{"compound": "AlBeMgAgTe4", "space_group": "Pc, No. 7", "system": "carriers: holes", "method": "HSE06 hybrid DFT", "HSE06 hole effective mass along the lightest direction [m₀]": 0.35, "m_h* in the heaviest direction (HSE06) [m₀]": 1.10, "assured valence-band density of states effective mass at the HSE06 level [m₀]": 0.56, "min[E_VB1(k) − E_VB2(k)] for the top two valence bands near the VBM (HSE06) [eV]": 0.05}